- α-Al2O3 (R-3c), La on Al's site next to Y on Al's site, charge +1, spin 1/2, about C1 symmetry, nucleus: Al with 6 O at 1.79 to 2.01 Å, 1.97 Å from the atom with the most spin: DD-PBE0 on HSE06 geometries ²⁷Al nuclear quadrupole coupling constant (NQCC) 4.33 MHz, net unpaired spin inside the atomic Voronoi polyhedron -0.008 electrons
- amorphous MgSiO3 network, reaction Si-O + HCl → Si-Cl + H-O of one molecule with one Si-O bond, at one 1.57 Å bond picked for a low transition state, with the attacked Si bonded to 4 O, and the leaving O to 1 Si and 1 Mg at an angle of 117° to the bond, before the molecule comes: r2SCAN+rVV10 (remark: a learned potential made the glass) partial charge of the attacked silicon from Bader analysis 3.21 e, Bader charge of the leaving oxygen -1.59 e